Computed values

Task: estimate the PBEsol result for In2S (Cmcm) (-3% biaxial strain in the (001) plane).
Answer: density of states within about 0.2 eV of the Fermi level 0.242 states/eV per atom and mean in-plane stress, positive in tension -4.861 GPa

Q: What does r2SCAN+rVV10 give for rhombohedral Ba2 Cd1 Ni1 (R3m)?
A: The volume is 38.3 Å³/atom.

Q: What does HSE06 give for ZnGeAsSb (Cc)?
A: The volume is 25.6 Å³/atom.

Task: estimate the PBEsol result for rhombohedral Ca1 Se1 Sr1 Te1 (R3m).
Answer: bulk modulus 43 GPa

Q: What does PBEsol+D3(BJ)-ATM+SOC give for trigonal F1 Ir1 S1 (P3m1) (remark: without LO-TO splitting)?
A: The top optical phonon is 468 cm-1.

Task: estimate the PBEsol result for CsCdSb (P63/mmc) (remark: without LO-TO splitting).
Answer: top optical phonon 160 cm-1

Task: estimate the PET-OMat-S (machine-learned potential) result for rhombohedral Ca2 Ga2 Sr1 Zn2 (R-3m).
Answer: lowest optical phonon at the zone centre (negative if imaginary) 57.92 cm⁻¹

Q: What does r2SCAN give for hexagonal Ge1 In2 Pd3 (P6/mmm)?
A: The lowest optical phonon at the zone centre (negative if imaginary) is -110.8 cm⁻¹.

Task: estimate the HSE06 result for cubic Al1 Co1 Mn1 Ru1 (F-43m) (remark: doubtful).
Answer: lowest optical phonon at the zone centre (negative if imaginary) 175.9 cm⁻¹

Task: estimate the r2SCAN result for Rb2Be2Br5Cl (Cm).
Answer: energy of formation -1.69 eV/atom

Task: estimate the DD-PBE0 result for orthorhombic Be1 Cd2 Hg2 S5 (Imm2).
Answer: calculated band gap 1.46 eV

Q: What does GFN1-xTB (tight binding) give for tetragonal Ge1 Sn7 (I-42m) (remark: doubtful)?
A: The highest zone-centre vibration of the computed cell is 261.7 cm⁻¹ and the energy of mixing from Sn and Ge in the I41/amd structure is -286.0 meV/atom.

Q: What does r2SCAN give for orthorhombic Si1 Sn1 (Pmma)?
A: The lattice constant a is 4.185 Å, the lattice constant b is 4.259 Å, the lattice constant c is 6.048 Å, the density is 4.522 g/cm³, the mean distance to the nearest neighbour is 2.521 Å and the shortest distance from Si to its first shell of neighbours is 2.441 Å.

Q: What does HSE06 give for Sr2MgAl (R3m) (on the lattice of Sr2MgZn)?
A: The density of states within about 0.2 eV of the Fermi level is 0.760 states/eV per atom and the mean Fermi velocity is 4.121 10⁵ m/s.

Task: estimate the AK13 result for Ba2SnS3 (C2/c).
Answer: mean electron mass 1.20 m_e

Q: What does MS2 give for trigonal Al2 Ga3 Y1 (P-3m1)?
A: The energy of formation is -0.37 eV/atom.